Simulation summary

| crystal | system | functional | remark | E$_{c}$(0.33 of Γ→Z) − E$_{CBM}$ in the undoped host [eV] | Δ(E$_{valley}$ − E$_{CBM}$) on doping for the conduction valley at fraction 0.33 from Γ toward Z [eV] |
|---|---|---|---|---|---|
| Si$_{3}$Ge (P-4m2) doped with cadmium to 7.5×10²⁰ cm⁻³ (6.25% of the germanium sites) | non-SOC calculation, ordered alloy host at its undoped r2SCAN lattice constants, periodic neutral impurity array | LAK on r2SCAN geometries | not checked against measurements; its carriers are neither clearly free nor bound | 0.156 | -0.026 |